Within HSE06, Sn3Au2Ag2Pd5 (Imm2, no. 44) is found to have a near-Fermi-level density of states (DOS, window half-width ≈ 0.4 eV) of 0.302 states/eV per atom.

Within HSE06, Nb6Mo5Al (C2/m) is found to have a near-Fermi-level density of states (DOS, window half-width ≈ 0.4 eV) of 0.509 states/eV per atom.

Within r2SCAN, Pd3Y3Si2Ge (P-62m, no. 189) is found to have a near-Fermi-level density of states (DOS, window half-width ≈ 0.4 eV) of 0.495 states/eV per atom.

Ag on the Ru site (AgRu) in Ru2B3 (P63/mmc, no. 194) (1 in 16) was studied in r2SCAN, where its near-Fermi-level density of states (DOS, window half-width ≈ 0.4 eV) equals 0.216 states/eV per atom.

Within LDA, Sc2YMgO (P4/mmm, no. 123) is found to have a near-Fermi-level density of states (DOS, window half-width ≈ 0.4 eV) of 0.791 states/eV per atom.

Within r2SCAN+rVV10, NbZr4N4 (I4/m, no. 87) is found to have a near-Fermi-level density of states (DOS, window half-width ≈ 0.4 eV) of 0.326 states/eV per atom.

Within LDA, NiIn4Ag (P4/mmm) is found to have a near-Fermi-level density of states (DOS, window half-width ≈ 0.4 eV) of 0.469 states/eV per atom.

Within r2SCAN+rVV10, Pb on the In site (PbIn) (next to 6 Cu) in In2CuCo (P6/mmm, no. 191) (1 in 18) is found to have a near-Fermi-level density of states (DOS, window half-width ≈ 0.4 eV) of 0.377 states/eV per atom, a spin polarisation near the Fermi level of -23.34 %, a net spin magnetization integrated over the cell of 13.16 μ_B and a highest spin moment of any atom of 1.642 μ_B.

Within HSE06, Y3ZnGa3Ge2 (P31m) is found to have a near-Fermi-level density of states (DOS, window half-width ≈ 0.4 eV) of 0.289 states/eV per atom.

Within HSE06, Pd2Sc3 (R-3, no. 148) is found to have a near-Fermi-level density of states (DOS, window half-width ≈ 0.4 eV) of 0.795 states/eV per atom.

Within HSE06, a neutral Nb interstitial in Nb4NiInC2 (P-6m2) (32-atom cell) is found to have a near-Fermi-level density of states (DOS, window half-width ≈ 0.4 eV) of 0.406 states/eV per atom.

CuPt5PdCo4Fe (Pm, no. 6) was studied in HSE06 (remark: doubtful: the cell isn't fully relaxed), where its near-Fermi-level density of states (DOS, window half-width ≈ 0.4 eV) equals 0.269 states/eV per atom, its spin polarisation near the Fermi level equals -23.39 % and its highest spin moment of any atom equals 3.645 μ_B.